Calculated properties

Q: What does r2SCAN give for MoSi₂N₄ in P6₃/mmc?
A: The shear modulus is 80 GPa and the Young's modulus is 193 GPa.

Q: What does r²SCAN+rVV10 give for the (110) surface of HfTa2N in Immm?
A: The surface energy is 2.74 J/m².

Q: What does r2SCAN give for Nb₄Zr₂Hf₂AgBa₄Rb₃O₂₄ in Cmm2?
A: The energy above competing phases is 13 meV/atom and the cohesive energy is 6.39 eV/atom.

Q: What does r2SCAN give for Ba6WO6F6 in R-3?
A: The volume is 18.9 Å³ per atom.

Task: estimate the HSE06 result for MnYCsSe₃ in Cmcm.
Answer: computed band gap 3.00 eV

Task: estimate the r²SCAN, for the best-conducting or the mean polarisation result for ordered Hf₀.₅Ti₀.₅N in P6₃/mmc (wavelength: 633, thickness: 10).
Answer: energy of the lowest plasmon for the best-conducting or the mean polarisation 2.78 eV

Q: What does r²SCAN+U give for La4Cu2O9 in Pbcn?
A: The energy of formation is -2.77 eV per atom.

Task: estimate the r²SCAN+rVV10 result for HfGeSi in Cmcm.
Answer: bulk modulus 132 GPa

Task: estimate the r²SCAN+U+rVV10 result for BeCu₂O₃ in Pmmn.
Answer: density 5.36 g/cm³ and energy above competing phases 237 meV/atom

Q: What does r2SCAN give for BeNiYB in P2₁2₁2₁?
A: The computed band gap is 0.00 eV.

Task: estimate the r2SCAN result for LiAg2SbS4 in Pmn21.
Answer: bulk modulus 40 GPa

Task: estimate the r2SCAN result for OsTe2 in Pnnm.
Answer: bulk modulus 130 GPa

Q: What does HSE06 give for LuScO3 in P63cm?
A: The computed least direct gap is 4.71 eV.

Task: estimate the HSE06 result for VSe in P63/mmc (temperature: 300).
Answer: share of the heat-carrying phonons' scattering that is by four-phonon collisions at 300 K by the Boltzmann equation in HSE06 10.0 %, free path beyond which half of the heat is carried at 300 K by the Boltzmann equation in HSE06 25.3 nm and rise in the lattice thermal conductivity in HSE06 at 300 K with one isotope of each element 6.7 %

Task: estimate the r²SCAN, from the Fermi surface result for Ni₂RbP₂ in I4/mmm.
Answer: mean plasma frequency 4.75 eV

Task: estimate the r2SCAN result for Zr₂HfGeO₈ in I4̄2m.
Answer: energy of formation -3.28 eV per atom

Q: What does r2SCAN give for GaGeSbO6 in P42nm?
A: The net moment is 0.00 μB per atom.

Task: estimate the QSGW result for Ta₃IrO₉ in P6₃22.
Answer: least direct gap by QSGW 4.38 eV

Q: What does Boltzmann equation in r²SCAN give for V₂NiCuO₇ in P2₁/c (temperature: 300)?
A: The mean width of the phonons, as a share of their frequency, in r2SCAN at 300 K is 1.9 % and the share of the lattice thermal conductivity that is tunnelling between modes at 300 K by the Boltzmann equation in r2SCAN is 10.88 %.

Q: What does r2SCAN give for ScHf₃B₂BiS in P3m1?
A: The density is 9.83 g/cm³ and the states at Fermi level is 0.288 per eV per atom.

Q: What does r2SCAN give for Sn₂Ir₃CoCaSb₁₀ in P1?
A: The energy of formation is -0.40 eV per atom.

Task: estimate the r2SCAN result for TaLuPbBaO₆ in R3.
Answer: volume 14.7 Å³ per atom

Q: What does r²SCAN+U give for Pb2LaMo3O12 in P-1 (remark: the magnetic order is undecided)?
A: The largest atomic moment is 0.46 μB, the magnetisation is 0.04 T and the lead of parallel spins over the best other order is 0.0 meV per magnetic atom.

Task: estimate the r2SCAN result for Cd₄MgCeBa₃LiAs₇ in R3m.
Answer: electronic permittivity by r2SCAN 12.31